DFT results

| formula | symmetry | case | method | remark | substitutional energy [eV] |
|---|---|---|---|---|---|
| NaTl-type LiZn | Fd-3m | Zn-site Ga (Ga_Zn), 1 in 16 | PBE | - | -0.33 |
| ordered MoS0.5Se1.5 | P3m1 | Se-site Sb (Sb_Se) (site 1 of 3), 1 in 12 | r²SCAN+D3(BJ) | - | 2.14 |
| Al4PAsSb2 | R3m | Ge substituting for P, 1 in 4 | LDA | - | 1.49 |
| wurtzite HgS | P6_3mc | Hg-site In (In_Hg), 1 in 18 | PBE+D3 | doubtful: it includes the strain energy of another functional's geometry | -0.35 |
| MnP-type NiSi | Pnma | Si-site Al (Al_Si), 1 in 16 | PBEsol | - | 0.08 |
| TaSe2 | P6_3/mmc | Se-site Bi (Bi_Se), 1 in 16 | PET-MAD-S 1.6 (machine-learned potential) | doubtful: it includes the strain energy of another functional's geometry | 2.31 |
| Ge5Si | R3 | Si-site In (In_Si) (site 2 of 2), 1 in 4 | PET-OMAD-S (machine-learned potential) | - | 0.54 |
| WZ AlAs | - | Al-site Si (Si_Al), 1 in 24 | r2SCAN | doubtful: it includes the strain energy of another functional's geometry | 2.37 |
| K3Ta2NbO9 | P4/mmm | O-site Cl (Cl_O) (site 2 of 4), 1 in 36 | r²SCAN+D3(BJ) | - | 3.26 |
| LiRh2Si2 | P4/mbm | Si-site Ge (Ge_Si), 1 in 12 | PET-OMAD-S (machine-learned potential) | - | 0.65 |
| ordered GaTe0.5Se0.5 | P6_3mc | Ga-site Zn (Zn_Ga) (next to 1 Ga and 3 Te), 1 in 16 | PBE+D3(BJ) | doubtful | 0.63 |
| hcp Cd | P6_3/mmc | Au on a lattice site (Au_Cd), 1 in 36 | r2SCAN | doubtful: it includes the strain energy of another functional's geometry | -0.39 |